When holes in the valence band of silver phosphate (Ag₃PO₄) in Pmn2₁, No. 31 is calculated with r2SCAN+SOC (remark: The undoped crystal's own electrons and holes change the coefficient by 10 μV/K or more up to 10¹⁹ per cm³ at 600 K and up to 10²⁰ at 900 K, and the second set's often at heavier doping and lower temperature too. Those values, of which some even have their sign reversed, hang on the gap, and on giving electrons and holes the same relaxation time. r2SCAN usually makes a gap too narrow. HSE06 gives these bands a gap of 1.85 eV), the thermoelectric power (TEP) at 600 K with doping of 1e+18 per cubic centimetre is 63 μV K⁻¹, the thermoelectric power (TEP) at 600 K with doping of 1e+19 per cubic centimetre is 600 μV K⁻¹, the thermoelectric power (TEP) at 600 K with doping of 1e+20 per cubic centimetre is 419 μV K⁻¹ and the thermoelectric power (TEP) at 600 K with doping of 1e+21 per cubic centimetre is 223 μV K⁻¹.
When holes in the valence band of Sr₄Ta₂O₉ in P6₃/m, No. 176 is calculated with HSE06+SOC (remark: The holes are so heavy that they may hop rather than move in bands, which the calculation assumes), the thermoelectric power (TEP) at 600 K with doping of 1e+18 per cubic centimetre is 799 μV K⁻¹, the thermoelectric power (TEP) at 600 K with doping of 1e+19 per cubic centimetre is 600 μV K⁻¹, the thermoelectric power (TEP) at 600 K with doping of 1e+20 per cubic centimetre is 402 μV K⁻¹ and the thermoelectric power (TEP) at 600 K with doping of 1e+21 per cubic centimetre is 203 μV K⁻¹.
We ran r2SCAN+SOC on electron carriers in ScGaS₃ in Pnma, No. 62 and found that its thermoelectric power (TEP) at 600 K with doping of 1e+18 per cubic centimetre is -716 μV K⁻¹, its thermoelectric power (TEP) at 600 K with doping of 1e+19 per cubic centimetre is -518 μV K⁻¹, its thermoelectric power (TEP) at 600 K with doping of 1e+20 per cubic centimetre is -322 μV K⁻¹ and its thermoelectric power (TEP) at 600 K with doping of 1e+21 per cubic centimetre is -138 μV K⁻¹.
When electron carriers in Ca₂TiSnSi₂O₁₀ in P1̄, No. 2 is calculated with HSE06+SOC, the thermoelectric power (TEP) at 600 K with doping of 1e+18 per cubic centimetre is -778 μV K⁻¹, the thermoelectric power (TEP) at 600 K with doping of 1e+19 per cubic centimetre is -579 μV K⁻¹, the thermoelectric power (TEP) at 600 K with doping of 1e+20 per cubic centimetre is -380 μV K⁻¹ and the thermoelectric power (TEP) at 600 K with doping of 1e+21 per cubic centimetre is -175 μV K⁻¹.
When holes in the valence band of Ga₂GeTe in I4̄2d, No. 122 is calculated with HSE06+SOC, the thermoelectric power (TEP) at 600 K with doping of 1e+18 per cubic centimetre is 513 μV K⁻¹, the thermoelectric power (TEP) at 600 K with doping of 1e+19 per cubic centimetre is 321 μV K⁻¹, the thermoelectric power (TEP) at 600 K with doping of 1e+20 per cubic centimetre is 158 μV K⁻¹ and the thermoelectric power (TEP) at 600 K with doping of 1e+21 per cubic centimetre is 64 μV K⁻¹.
When holes in ε-Bi2O3 in Pccn is calculated with HSE06+SOC, the thermoelectric power (TEP) at 600 K with doping of 1e+18 per cubic centimetre is 651 μV K⁻¹, the thermoelectric power (TEP) at 600 K with doping of 1e+19 per cubic centimetre is 454 μV K⁻¹, the thermoelectric power (TEP) at 600 K with doping of 1e+20 per cubic centimetre is 265 μV K⁻¹ and the thermoelectric power (TEP) at 600 K with doping of 1e+21 per cubic centimetre is 126 μV K⁻¹.
We ran HSE06+SOC on holes in the valence band of Zr₂O(AsO₄)₂ in C2/m, No. 12 and found that its thermoelectric power (TEP) at 600 K with doping of 1e+18 per cubic centimetre is 775 μV K⁻¹, its thermoelectric power (TEP) at 600 K with doping of 1e+19 per cubic centimetre is 576 μV K⁻¹, its thermoelectric power (TEP) at 600 K with doping of 1e+20 per cubic centimetre is 378 μV K⁻¹ and its thermoelectric power (TEP) at 600 K with doping of 1e+21 per cubic centimetre is 186 μV K⁻¹.
When holes in the valence band of Sr₂Ca(AsO₄)₂ in R3̄m, No. 166 is calculated with HSE06+SOC, the thermoelectric power (TEP) at 600 K with doping of 1e+18 per cubic centimetre is 810 μV K⁻¹, the thermoelectric power (TEP) at 600 K with doping of 1e+19 per cubic centimetre is 612 μV K⁻¹, the thermoelectric power (TEP) at 600 K with doping of 1e+20 per cubic centimetre is 414 μV K⁻¹ and the thermoelectric power (TEP) at 600 K with doping of 1e+21 per cubic centimetre is 222 μV K⁻¹.
We ran HSE06+SOC on electron carriers in YAgMgTe₃ in P2₁/m, No. 11 and found that its thermoelectric power (TEP) at 600 K with doping of 1e+18 per cubic centimetre is -487 μV K⁻¹, its thermoelectric power (TEP) at 600 K with doping of 1e+19 per cubic centimetre is -291 μV K⁻¹ and its thermoelectric power (TEP) at 600 K with doping of 1e+20 per cubic centimetre is -114 μV K⁻¹.
We ran r2SCAN+SOC on holes in the valence band of SrCu₂O₂ in I4₁/amd, No. 141 and found that its thermoelectric power (TEP) at 600 K with doping of 1e+18 per cubic centimetre is 749 μV K⁻¹, its thermoelectric power (TEP) at 600 K with doping of 1e+19 per cubic centimetre is 551 μV K⁻¹, its thermoelectric power (TEP) at 600 K with doping of 1e+20 per cubic centimetre is 354 μV K⁻¹ and its thermoelectric power (TEP) at 600 K with doping of 1e+21 per cubic centimetre is 169 μV K⁻¹.
We ran HSE06+SOC on holes in the valence band of GaAl₇N₈ in Cm, No. 8 and found that its thermoelectric power (TEP) at 600 K with doping of 1e+18 per cubic centimetre is 664 μV K⁻¹, its thermoelectric power (TEP) at 600 K with doping of 1e+19 per cubic centimetre is 467 μV K⁻¹, its thermoelectric power (TEP) at 600 K with doping of 1e+20 per cubic centimetre is 277 μV K⁻¹ and its thermoelectric power (TEP) at 600 K with doping of 1e+21 per cubic centimetre is 142 μV K⁻¹.
When holes in the valence band of MgAl₂Te₃Se in P1, No. 1 is calculated with r2SCAN+SOC, the thermoelectric power (TEP) at 600 K with doping of 1e+18 per cubic centimetre is 678 μV K⁻¹, the thermoelectric power (TEP) at 600 K with doping of 1e+19 per cubic centimetre is 480 μV K⁻¹, the thermoelectric power (TEP) at 600 K with doping of 1e+20 per cubic centimetre is 292 μV K⁻¹ and the thermoelectric power (TEP) at 600 K with doping of 1e+21 per cubic centimetre is 132 μV K⁻¹.
When electron carriers in SrZr₂F₁₀ in C2/c, No. 15 is calculated with HSE06+SOC, the thermoelectric power (TEP) at 600 K with doping of 1e+18 per cubic centimetre is -737 μV K⁻¹, the thermoelectric power (TEP) at 600 K with doping of 1e+19 per cubic centimetre is -539 μV K⁻¹, the thermoelectric power (TEP) at 600 K with doping of 1e+20 per cubic centimetre is -341 μV K⁻¹ and the thermoelectric power (TEP) at 600 K with doping of 1e+21 per cubic centimetre is -149 μV K⁻¹.
When electron carriers in GeSiO₄ in I4̄, No. 82 is calculated with HSE06+SOC, the thermoelectric power (TEP) at 600 K with doping of 1e+18 per cubic centimetre is -501 μV K⁻¹, the thermoelectric power (TEP) at 600 K with doping of 1e+19 per cubic centimetre is -305 μV K⁻¹ and the thermoelectric power (TEP) at 600 K with doping of 1e+20 per cubic centimetre is -129 μV K⁻¹.
We ran HSE06+SOC on holes in the valence band of LiNbO3-type PbZnO₃ in R3c, No. 161 and found that its thermoelectric power (TEP) at 600 K with doping of 1e+18 per cubic centimetre is 818 μV K⁻¹, its thermoelectric power (TEP) at 600 K with doping of 1e+19 per cubic centimetre is 620 μV K⁻¹, its thermoelectric power (TEP) at 600 K with doping of 1e+20 per cubic centimetre is 422 μV K⁻¹ and its thermoelectric power (TEP) at 600 K with doping of 1e+21 per cubic centimetre is 228 μV K⁻¹.
When electron carriers in C₃H₄AgN₃ in Pna2₁, No. 33 is calculated with r2SCAN+SOC, the thermoelectric power (TEP) at 600 K with doping of 1e+18 per cubic centimetre is -668 μV K⁻¹, the thermoelectric power (TEP) at 600 K with doping of 1e+19 per cubic centimetre is -470 μV K⁻¹, the thermoelectric power (TEP) at 600 K with doping of 1e+20 per cubic centimetre is -281 μV K⁻¹ and the thermoelectric power (TEP) at 600 K with doping of 1e+21 per cubic centimetre is -125 μV K⁻¹.
We ran HSE06+SOC on holes in Ba2NF in R-3m and found that its thermoelectric power (TEP) at 600 K with doping of 1e+18 per cubic centimetre is 847 μV K⁻¹, its thermoelectric power (TEP) at 600 K with doping of 1e+19 per cubic centimetre is 649 μV K⁻¹, its thermoelectric power (TEP) at 600 K with doping of 1e+20 per cubic centimetre is 450 μV K⁻¹ and its thermoelectric power (TEP) at 600 K with doping of 1e+21 per cubic centimetre is 252 μV K⁻¹.
We ran HSE06+SOC on holes in the valence band of AgRhSe₂ in R3̄m, No. 166 and found that its thermoelectric power (TEP) at 600 K with doping of 1e+18 per cubic centimetre is 556 μV K⁻¹, its thermoelectric power (TEP) at 600 K with doping of 1e+19 per cubic centimetre is 407 μV K⁻¹, its thermoelectric power (TEP) at 600 K with doping of 1e+20 per cubic centimetre is 221 μV K⁻¹ and its thermoelectric power (TEP) at 600 K with doping of 1e+21 per cubic centimetre is 88 μV K⁻¹.
When electron carriers in α-strontium pyrophosphate is calculated with r2SCAN+SOC, the thermoelectric power (TEP) at 600 K with doping of 1e+18 per cubic centimetre is -500 μV K⁻¹, the thermoelectric power (TEP) at 600 K with doping of 1e+19 per cubic centimetre is -304 μV K⁻¹ and the thermoelectric power (TEP) at 600 K with doping of 1e+20 per cubic centimetre is -129 μV K⁻¹.
When electrons in Al4TiO8 in C2/m is calculated with HSE06+SOC, the thermoelectric power (TEP) at 600 K with doping of 1e+18 per cubic centimetre is -733 μV K⁻¹, the thermoelectric power (TEP) at 600 K with doping of 1e+19 per cubic centimetre is -534 μV K⁻¹, the thermoelectric power (TEP) at 600 K with doping of 1e+20 per cubic centimetre is -335 μV K⁻¹ and the thermoelectric power (TEP) at 600 K with doping of 1e+21 per cubic centimetre is -128 μV K⁻¹.
When electron carriers in C₁₂H₆N₄O₂Zn in Pc, No. 7 is calculated with r2SCAN+SOC (remark: The electrons are so heavy that they may hop rather than move in bands, which the calculation assumes), the thermoelectric power (TEP) at 600 K with doping of 1e+18 per cubic centimetre is -740 μV K⁻¹, the thermoelectric power (TEP) at 600 K with doping of 1e+19 per cubic centimetre is -541 μV K⁻¹, the thermoelectric power (TEP) at 600 K with doping of 1e+20 per cubic centimetre is -342 μV K⁻¹ and the thermoelectric power (TEP) at 600 K with doping of 1e+21 per cubic centimetre is -135 μV K⁻¹.
When electrons in Cu2MgGeTe4 in I-42m is calculated with r2SCAN+SOC (remark: The undoped crystal's own electrons and holes change the coefficient by 10 μV/K or more up to 10¹⁸ per cm³ at 300 K, up to 10¹⁹ at 600 K and up to 10²⁰ at 900 K, and the second set's often at heavier doping and lower temperature too. Those values hang on the gap, and on giving electrons and holes the same relaxation time. r2SCAN usually makes a gap too narrow. HSE06 gives these bands a gap of 0.71 eV), the thermoelectric power (TEP) at 600 K with doping of 1e+18 per cubic centimetre is -66 μV K⁻¹, the thermoelectric power (TEP) at 600 K with doping of 1e+19 per cubic centimetre is -239 μV K⁻¹, the thermoelectric power (TEP) at 600 K with doping of 1e+20 per cubic centimetre is -154 μV K⁻¹ and the thermoelectric power (TEP) at 600 K with doping of 1e+21 per cubic centimetre is -68 μV K⁻¹.
When holes in the valence band of BaSrTiO₄ in I4mm, No. 107 is calculated with HSE06+SOC, the thermoelectric power (TEP) at 600 K with doping of 1e+18 per cubic centimetre is 802 μV K⁻¹, the thermoelectric power (TEP) at 600 K with doping of 1e+19 per cubic centimetre is 603 μV K⁻¹, the thermoelectric power (TEP) at 600 K with doping of 1e+20 per cubic centimetre is 406 μV K⁻¹ and the thermoelectric power (TEP) at 600 K with doping of 1e+21 per cubic centimetre is 214 μV K⁻¹.
When holes in the valence band of tin sesquioxide (Sn₂O₃) in C2/m, No. 12 is calculated with r2SCAN+SOC, the thermoelectric power (TEP) at 600 K with doping of 1e+18 per cubic centimetre is 709 μV K⁻¹, the thermoelectric power (TEP) at 600 K with doping of 1e+19 per cubic centimetre is 511 μV K⁻¹, the thermoelectric power (TEP) at 600 K with doping of 1e+20 per cubic centimetre is 313 μV K⁻¹ and the thermoelectric power (TEP) at 600 K with doping of 1e+21 per cubic centimetre is 123 μV K⁻¹.